compound & system & functional & remark & result \\
\hline
an isolated pair of neutral O and S atoms & lowest electronic state found, head-on collision, by centre-of-mass energy & scalar-relativistic PBE0 & not checked against measurements & distance of closest approach (at 1000 eV) 0.330 Å; distance of closest approach (at 3000 eV) 0.1996 Å \\
N–Ar pair (neutral atoms, isolated) & lowest electronic state found, head-on collision, vs. center-of-mass energy & scalar-relativistic Hartree-Fock & not checked against measurements & distance of closest approach (at 1 eV) 2.249 Å; distance of closest approach (at 3 eV) 1.901 Å; distance of closest approach (at 10 eV) 1.284 Å; distance of closest approach (at 30 eV) 0.990 Å; distance of closest approach (at 100 eV) 0.753 Å; distance of closest approach (at 300 eV) 0.539 Å \\